| compound | symmetry | method | density of electronic states g(E) within roughly 0.4 eV on either side of the Fermi level [states/eV per atom] |
|---|---|---|---|
| Cd5Ir6Al | Immm, no. 71 | hybrid DFT (HSE06) | 0.412 |